Calculated properties

RPBE//rev-vdW-DF2 run on Al(CH3) adsorbed on Al-terminated Al3Ti(110) precovered with 5.7 Al(CH3) per nm², 1.4 nm² of surface per periodic cell (remark: the same calculation in rev-vdW-DF2 missed its lab check on clean surfaces; the layer has a lower arrangement that the search missed; the search may have missed a lower arrangement of the layer) finished: E_f [reference phases: Al(s), CH4(g), H2(g)] = 0.84 eV, change in adsorption energy relative to the clean surface (positive = weaker binding) = 0.59 eV
PBEsol run on Ru (#194), tungsten impurity atom on the (0001) facet, W substituting for a step-edge Ru atom at the close-packed A step (square microfacet), one per 8.1 Å of step, unreconstructed vicinal (01-19) surface, alternating A and B steps, mean terrace width 10.5 Å (remark: converged only to about 0.04 eV) finished: work function minus that of the bare surface = -0.02 eV
r²SCAN on HSE06 geometries run on AsGa, vacancy-Te pair (V_Ga–Te_As), charge -1, spin 1/2, about Cs symmetry, nucleus: As with 4 Ga at 2.45 to 2.47 Å, 4.05 Å from the atom with the most spin (remark: sensitive to the k-mesh; the isotropic part lacks core polarization; in a test radical the isotropic part was over 25% off the all-electron value) finished: Fermi contact hyperfine constant of ⁷⁵As = 20.7 MHz, ⁷⁵As anisotropic hyperfine constant b (A∥ = a + 2b) = 15.0 MHz
r²SCAN+rVV10 run on polar orthorhombic (Pca21) ZrO2 with Ba on 3.12% of the cation sites and Mo on 3.12% of the cation sites, fully relaxed, one Zr30BaMoO64 special quasirandom structure (SQS), single-domain, x_1 along the long axis and x_3 along P, with P referenced to fluorite (remark: not checked against measurements) finished: C44 = 80 GPa, C55 = 76 GPa, C66 = 111 GPa
HSE06 run on extra oxygen atom in an interstitial position near the SiO2/SiC(11-20) boundary (4H polytype), 7.4 Å from interface 2 inside 4H-SiC, 1 C + 1 Si bonds in charge state 0, 4 Si bonds in charge state -2 (remark: one site in one model; this method missed its lab check) finished: effective correlation energy U for defect charge q = -1 = -1.82 eV
r²SCAN+rVV10 run on hydroxylated α-Al2O3(0001) with a bridging OH density of 15.3 nm⁻², band of the rock of CH3 bonded to Si (mixed with the bend of OH bonded to two Al; the highest in wavenumber of 3 such; 3 modes per cell) at the reacting site before the step O-SiMe3* + AlMe3 → O-AlMe2* + SiMe4 (earlier: SiMe3(NMe2) binds at O-H and loses NMe2 as HNMe2), cell covering 1.4 square nanometres finished: fraction of the band's vibrational character from the assigned motion = 53 %
DD-PBE0 on HSE06 geometries run on o-HfO2 (#29), Ti-N pair (Ti_Hf–N_O), charge 0, spin 1/2, on the O site with 3 Hf at a mean 2.10 Å, about C1 symmetry, nucleus: O with 2 Hf at 2.04 to 2.14 Å and 1 Ti at 2.07 Å, 2.61 Å from the atom with the most spin (remark: this charge is never the stable one; the electron may be partly the host's own) finished: isotropic ¹⁷O HFCC = -8.53 MHz, ¹⁷O anisotropic HFCC A_aniso (A∥ = A_iso + 2A_aniso) = -6.43 MHz, ¹⁷O C_Q = 1.81 MHz, spin-up minus spin-down electron count in the atom's Voronoi cell = 0.036 electrons
HSE06 run on MgO, S substitutional on O, charge +3, spin 1/2, about C1 symmetry, nucleus: Mg with 5 O at 1.91 to 2.17 Å and 1 S at 2.35 Å, 2.35 Å from the atom with the most spin (remark: this charge is never the stable one) finished: magnesium-25 quadrupole coupling constant eQV_zz/h = -4.48 MHz, asymmetry of the EFG tensor = 0.59, spin-up minus spin-down electron count in the atom's Voronoi cell = 0.010 electrons, s-orbital spin population in the atom's PAW sphere = -0.001 electrons, atomic p spin population ρ_p (PAW sphere) = 0.001 electrons, d-projected spin magnetization within the atom's PAW sphere = 0.002 electrons
r²SCAN+rVV10 run on Ti(OiPr)4 adsorbed on W(110), with half a layer of O in threefold hollows (2×1), coverage 0.59 per nm², intact finished: net charge of the adsorbed species by Bader partitioning = 0.07 e, adsorbate-induced work-function shift, Δφ = -1.22 eV
a mean-field microkinetic model on RPBE//rev-vdW-DF2 (worse than guessing on published processes) run on thermal atomic layer deposition of CoSi2 on the Co/Si-terminated (110) surface of CoSi2 by sequential exposure to Co(acac)2 and SiH3CH3, doses: 10 Pa for 2 s then 100 Pa for 10 s, with 5 s purges, acac: acetylacetonate (remark: this model missed its lab check; the model has no sink for the precursor's carbon, so any that stays limits growth; no growth of CoSi2, with solid SiC favoured; that may be false, as this functional puts deposition too far uphill; not yet steady) finished: net Co atom uptake per ALD cycle at 100 °C = 0.00 atoms/nm², net Si atom uptake per ALD cycle at 100 °C = 0.0089 atoms/nm²
HSE06 run on vacant oxygen site near the boundary between (11-20)-oriented ZnO and its amorphous Al2O3 overlayer, 2.3 Å into the ZnO from interface 1, total charge 0, reaction: the O vacancy + H2 → 2 H on its cations (remark: one path at one site in one model; not checked against measurements) finished: energy of the final state relative to the initial state = -1.19 eV
r2SCAN run on amorphous indium gallium zinc oxide with an atomic ratio of In:Ga:Zn = 3:1:1, 14 Ga atoms, quenched sample no. 8, free of defects (remark: not checked against measurements; a learned potential made the glass) finished: initial-state ΔBE(Ga 1s), avg. of the 8 atoms bonded to 4 O vs. avg. of all Ga = 0.05 eV, initial-state ΔBE(Ga 1s), avg. of the 5 atoms bonded to 5 O vs. avg. of all Ga = -0.01 eV
optB88-vdW//rev-vdW-DF2 run on the reaction Hf(NH3)Br4* → Hf(HBr)(NH2)Br3* on Hf/N-terminated HfN(100) (remark: the same calculation in rev-vdW-DF2 missed its lab check) finished: barrier height from the adsorbed reactant to the transition state = 1.63 eV
PBEsol ΔSCF on r²SCAN+rVV10 geometries run on amorphous SiO2 bearing 4.1 OH groups per square nanometer, C atom (in C7H11NZr; bonded to 3 H and N; one of 2 alike) of the adsorbed product of the step O-H* + O-Zr(C5H5)(NMe2)2* → (O)2Zr(C5H5)(NMe2)* + HNMe2 (earlier: ZrCp(NMe2)3 binds at O-H and loses NMe2 as HNMe2), coverage = 0.69/nm2 (remark: not checked against measurements; one small patch, and a learned potential made the glass; the surface is metastable, as it has a lower form; the product may have lower forms) finished: C 1s XPS peak shift on the binding-energy scale, referenced to the C site bonded to 3 H and N in the gas-phase ZrCp(NMe2)3 precursor = 0.43 eV
r²SCAN on HSE06 geometries run on 4H-CSi, Mg-B pair (Mg_Si–B_Si), 4H polytype, charge +1, spin 1, on the quasi-cubic site of Si and the quasi-cubic site of Si, about C1 symmetry, nucleus: C with 3 Si at 1.85 to 1.87 Å and 1 Mg at 2.15 Å, with the most spin (remark: in a test radical the isotropic part was over 25% off the all-electron value) finished: A_iso(¹³C) = 33.8 MHz, axial component b of the carbon-13 hyperfine tensor (A∥ = a + 2b) = 21.6 MHz
RPBE on rescaled r²SCAN geometries run on NTi (#225), freestanding 5.08-nm-thick (100)-oriented thin film, 24-layer slab (remark: not checked against measurements) finished: energy per atom relative to the bulk crystal at 0 K = 0.024 eV/atom, excess energy per unit nominal surface area at 0 K = 1.01 J/m^2